Calculated properties

Calculations on dicarbonyl(cyclopentadienyl)cobalt adsorbed on Cu2O(100) surface bearing 5.6 bridging OH groups per nm², representing the native oxide of copper (10 Pa gas pressure, 1.43 nm² cell) with transition-state theory on r2SCAN+rVV10 (remark: not checked against measurements) yield a log10 of the equilibrium fractional coverage by the intact molecule, ignoring reactions (250 °C) of -6.3.

With HSE06 on r2SCAN+rVV10 geometries, we obtain for Ga-substituted AlN in the layered hexagonal phase, kept flat, with Ga at 16.7% cation-site occupancy (stress-free, Al40Ga8N48 SQS supercell, one configuration) (remark: not checked against measurements) a highest filled level relative to the wurtzite phase's (aligned at the anions) of 1.10 eV and a lowest empty level relative to the wurtzite phase's (aligned at the anions) of 0.25 eV.

Calculations on a W atom occupying a C lattice site in beta-SiC (off-centre W configuration, q = +2, n_def = 1 × 10^20 cm^-3, phonon–electron scattering omitted) with r2SCAN + T-matrix and Boltzmann transport (remark: this method missed its lab check on dopants that give free carriers; the defect's scattering is probably a little low; may not be converged in the phonon mesh) yield a lattice thermal conductivity at 300 K (with only the defect's force-constant change) of 244 W/(m K).

Calculations on wurtzite Zn0.67Mg0.33O with Na on 4.17% of the cation sites and compensating vacancies on 2.08% of the O sites (stress-free, one quasi-random Zn30Mg16Na2O47 cell) with r2SCAN+rVV10 (remark: not checked against measurements) yield a lattice constant a of 3.259 Å and a lattice constant c of 5.161 Å.

Calculations on a Cl atom (in Cl3In; bonded to In, and to Si of the surface) of reacted InCl3 (inserted into a surface Si-Si bond) on Si(100)-(2×1), with one H on each dimer atom (coverage 0.85 per nm²) with r2SCAN ΔSCF on r2SCAN+rVV10 geometries (remark: not checked against measurements; other products may be lower) yield a core-level Cl 2p3/2 binding-energy shift (relative to Cl bonded to In in gaseous InCl3) of -1.51 eV, an initial-state part of the Cl 2p3/2 shift (relative to Cl bonded to In in gaseous InCl3) of 0.35 eV and a final-state (screening) part of the Cl 2p3/2 shift (relative to Cl bonded to In in gaseous InCl3) of -1.86 eV.

With r2SCAN meta-GGA, we obtain for an H atom (of a hydroxyl; nearest O at 0.964 and 2.44 Å; its O has Ga at 2.12 Å (which has 5 O), In at 2.23 Å (6 O), In at 2.27 Å (5 O)) at interstitial H (charge +1; as a hydroxyl; nearest metals In at 2.6 Å, Ga at 2.6 Å, In at 3.0 Å, Ga at 3.0 Å and Zn at 3.5 Å) in low-density amorphous structure of InGaZnO4 at 5.53 grams per cubic centimetre (remark: such values missed their lab check, which had only other elements; a learned potential made the glass; includes a lasting rearrangement of the glass) a quadrupole coupling C_Q of ²H of 0.308 MHz and a field-gradient asymmetry η of 0.03.

Calculations on the reaction COH* → OH* + C* on Al/Co-terminated CoAl(110) with rev-vdW-DF2 (remark: not checked against measurements) yield a reaction energy (each species adsorbed separately) of -0.20 eV.

With r2SCAN+rVV10, we obtain for a rearranged form of α-cristobalite SiO2(101) with NH2, after replacing 1.2 NH2 per nm² by Cl (1.63 nm^2 surface supercell) (remark: from a provisional projection; the surface is metastable, as it has a lower form) a mean ICOHP of the intact back bonds to O before the modification (surface Si bonded to 1 Cl of the added atoms) of -8.89 eV and a mean ICOHP of the intact back bonds to O after the modification (surface Si bonded to 1 Cl of the added atoms) of -8.97 eV.

Calculations on a freestanding 0.77-nm-thick (100)-oriented thin film of NiSi (Pnma) (12 atomic layers, Si termination top and bottom, bulk-truncated d12(Si–Ni) = 0.87 Å, ordered N adatoms (5.4 nm⁻²) on the top face only, 300 K, I ∥ [010]) with r2SCAN meta-GGA (remark: not checked against measurements; partly reconstructed from the ideal cut) yield a ballistic conductance per width (Fermi level shifted by -0.2 eV) of 5.45 G₀/nm, a ballistic conductance per width (Fermi level shifted by -0.1 eV) of 5.24 G₀/nm, a ballistic conductance per width (Fermi level shifted by +0.1 eV) of 7.38 G₀/nm and a ballistic conductance per width (Fermi level shifted by +0.2 eV) of 7.16 G₀/nm.

With r2SCAN+rVV10, we obtain for the reaction C5H13O3Si* + H2 → C5H14O3Si + H* at a full inhibitor layer of trimethoxy(propyl)silane (bound by Si(nPr)(OMe)3 + H* → SiC5H13O2* + CH4O; 1.6 per nm²) on amorphous Ta2O5 with 4.7 OH per nm² (1.27 nm² cell) (remark: this method missed its lab check on layers' densities and losses; one patch of a glass that a learned potential made; the slab has a lower form) an activation barrier (from the adsorbed state) of 1.85 eV, a transition-state energy (relative to the separated reactants) of 1.80 eV, a reaction energy (from the separated reactants to the adsorbed products) of 1.71 eV, a reaction energy (from the separated reactants to the separated products) of 3.02 eV and a desorption energy of the gaseous product of 1.31 eV.

With scalar-relativistic LDA, we obtain for an isolated system of one neutral copper atom and one neutral lanthanum atom (collision: head-on, energy: CM frame, electronic state: lowest found) (remark: not checked against measurements) a distance of closest approach (at 1 eV) of 1.793 Å, a distance of closest approach (at 3 eV) of 1.706 Å, a distance of closest approach (at 10 eV) of 1.538 Å, a distance of closest approach (at 30 eV) of 1.332 Å, a distance of closest approach (at 100 eV) of 1.081 Å and a distance of closest approach (at 300 eV) of 0.865 Å.

With ωB97X-D3(BJ), we obtain for the AlH(CH3)2···H2O2 precursor complex on the gas-phase protolysis pathway to Al(CH3)2(OOH) + H2 (S = 0) a Al-H distance (bond that the reaction breaks) of 1.63 Å, a Al-H Mayer bond order (bond that the reaction breaks) of 0.84, a H-O distance (bond that the reaction breaks) of 0.99 Å, a H-O Mayer bond order (bond that the reaction breaks) of 0.89, a Al-O distance (bond that the reaction forms) of 2.05 Å and a Al-O Mayer bond order (bond that the reaction forms) of 0.45.

With ωB97M-V//ωB97X-D3(BJ), we obtain for the gas-phase dissociation HfCl3(OPh)⁺ → HfCl2(OPh)⁺ + Cl (remark: not checked against measurements) a dissociation energy at 0 K of 3.96 eV.

Calculations on SiH3 adsorbed on Si-terminated tetragonal MoSi2(112) precovered with 4.0 N(CH3)2 per nm² (1.24 nm² cell) with r2SCAN+rVV10//rev-vdW-DF2 (remark: the same calculation in rev-vdW-DF2 missed its lab check on clean surfaces; an adsorbed state may be short-lived) yield a formation energy (against SiH4(g) and H2(g)) of -0.36 eV and a change in adsorption energy from the clean surface (positive if weaker) of 0.49 eV.

With harmonic transition-state theory on optB88-vdW//rev-vdW-DF2, we obtain for the reaction TaBr5* + H* → TaBr4* + HBr* on N-terminated ε-TaN(10-11) (remark: the same calculation in rev-vdW-DF2 missed its lab check on barriers; only an estimate, as no saddle converged; a reactant or product has no intact minimum) a log10 of the backward rate constant in s⁻¹ (300 °C, per site at unit coverages) of -1.0.

Calculations on the reaction Si-O + H2 → Si-H + H-O of one molecule with one Si-O bond in CH2-bridged OSG (SiCOH) with CH2 at 25% of the bridging sites (modeled as Si32C16O48H32) (on average for 3 bonds taken as representative) with PBE0-D3(BJ) on r2SCAN+rVV10 geometries (remark: the same calculation in r2SCAN+rVV10 missed its lab check on reaction energies; the glass is a bond-switching model) yield a reaction energy (from the free gas and the empty glass, negative if favourable) of 1.69 eV.